Simulation summary

Formula  Symmetry  System  Method  Remark  Result
Mg3In2Se6  R3  (11-20) surface  r2SCAN+rVV10  -  surface energy σ 0.54 J/m2
Ca4OF6  P42/nmc  -  r²SCAN  -  rigidity modulus 40 GPa; elastic modulus (E) 105 GPa
defect chalcopyrite ZnGa2Te4  I-4  -  r²SCAN  -  total magnetic moment per atom 0.00 Bohr magnetons per atom
CuGePSe  Pca21  -  r²SCAN  -  crystallographic density Dx 5.04 g/cm³; energy relative to competing phases 4 meV per atom; cohesive energy per atom 3.64 eV atom⁻¹
Al5IrSc  P4/mmm  (112) slab  r²SCAN  -  surface energy σ 1.57 J/m2
Ru2B3  P63/mmc  temperature: 1600  PET-MAD, by classical dynamics at 300 K  -  linear expansion coefficient α at 300 K from uMLIP molecular dynamics 6.4 ppm/°C
Ag3AsSe4  Pmn21  -  HSE06  -  calculated band gap 0.91 eV
Zn2GeSiAs4  I-4  -  r2SCAN+rVV10  -  rigidity modulus 46 GPa; elastic modulus (E) 115 GPa
TaFeSi  Pnma  -  r²SCAN  -  maximum local moment m_max 2.17 μB; magnetic polarization J 0.00 T; abs(P(EF)) 0.00 %; energetic preference for ferromagnetism over the lowest-lying alternative ordering -81 meV per magnetic atom
SnY15Si16  Cmm2  -  r²SCAN  -  crystallographic density Dx 4.54 g/cm³; energy relative to competing phases 45 meV per atom; cohesive energy per atom 5.18 eV atom⁻¹; DOS(EF) 0.45 per eV per atom
Al2InNaTe4  I422  -  r2SCAN+rVV10  -  rigidity modulus 17 GPa; elastic modulus (E) 41 GPa
ZrSiO4  I41/amd  (100) slab  band alignment (HSE06, as a correction to r2SCAN+rVV10)  -  HSE06 minimum band offset relative to rutile TiO2 0.67 eV; HSE06 hole injection barrier from rutile TiO2 0.67 eV; HSE06 electron injection barrier from rutile TiO2 at the most stable facet 2.43 eV
PbSrGeO4  P212121  -  DD-RSH-CAM with spin-orbit coupling  -  calculated band gap 5.65 eV
MgSe2O5  Pbcn  (001) slab  r²SCAN  -  surface energy σ 0.31 J/m2
Mo4Y4O11  Pbam  (120) slab  r2SCAN+rVV10  may be polar  surface energy σ 2.21 J/m2
Al3Ir4Li  I4/mmm  -  r²SCAN  -  rms Fermi velocity 11.09 10⁵ m/s; plasma frequency for light polarized along a 7.42 eV; intraband plasma frequency for b-axis polarisation 7.42 eV; ħω_p,c 6.83 eV